Simulation summary

Crystal	Space group	Case	Theory	Result	measured
HfNi<sub>3</sub>	P6<sub>3</sub>/mmc	-	GGA-PBE	lattice constant a 5.276 angstrom; unit cell dimension c 4.291 angstrom; density 11.38 g/cm3; ⟨d<sub>NN</sub>⟩ 2.525 angstrom; shortest interatomic distance 2.486 angstrom	-
In<sub>7</sub>GaTeSe<sub>7</sub>	P3m1	-	PBE+D3(BJ)	lattice constant a 4.042 angstrom; unit cell dimension c 33.22 angstrom	-
In2Ga3YN6	P3m1	C substituting for N (site 1 of 6), 16.7% C	GGA-PBEsol	lattice constant a 3.379 angstrom; unit cell dimension c 16.91 angstrom; average distance from the dopant site to its 4 nearest neighbors 2.132 angstrom; change in average atomic volume 1.134 %	-
HfTiS2Se2	P2/m	-	PBE+D3(BJ)	lattice constant a 5.822 angstrom; cell length b 3.551 angstrom; unit cell dimension c 6.150 angstrom	-
LaPd<sub>2</sub>As<sub>2</sub>	Fmmm	-	r²SCAN	lattice constant a 6.117 angstrom; cell length b 6.124 angstrom; unit cell dimension c 10.45 angstrom; density 8.511 g/cm3; ⟨d<sub>NN</sub>⟩ 2.688 angstrom; average distance between As and its 5 nearest neighbours 2.545 angstrom	-
C15 TaCo<sub>2</sub>	-	-	GGA-PBE	lattice constant a 6.720 angstrom	a = 6.761 Å (C15, 298 K)
GaAlBAs3	P3m1	-	r²SCAN	lattice constant a 3.807 angstrom; unit cell dimension c 9.465 angstrom	-
InAlNSb	P3m1	-	GGA-PBEsol	lattice constant a 3.869 angstrom; unit cell dimension c 6.552 angstrom; density 5.426 g/cm3; ⟨d<sub>NN</sub>⟩ 2.154 angstrom; shortest interatomic distance 1.865 angstrom	-
Hf<sub>2</sub>Pd	I4/mmm	zirconium-for-hafnium substitution, x_Zr = 5.56%	r²SCAN	lattice constant a 3.272 angstrom; unit cell dimension c 10.76 angstrom; average distance from the dopant site to its 14 nearest neighbors 3.142 angstrom; change in average atomic volume 0.229 %	-
Ta7Nb	Im-3m	Sc substituting for Ta (next to 8 Ta), 1 in 28	GGA-PBE	lattice constant a 6.648 angstrom; average distance from the dopant site to its 8 nearest neighbors 2.933 angstrom; change in average atomic volume 0.520 %	-
InGa<sub>3</sub>Te<sub>2</sub>S<sub>2</sub>	P3m1	antimony-for-tellurium substitution (site 2 of 2), site fraction 1/8	PBE+D3(BJ)	lattice constant a 3.888 angstrom; unit cell dimension c 16.46 angstrom; average distance from the dopant site to its 3 nearest neighbors 2.670 angstrom; change in average atomic volume -0.696 %	-
layered hexagonal AlN	P63/mmc	-	r²SCAN	lattice constant a 3.292 angstrom; unit cell dimension c 4.128 angstrom	-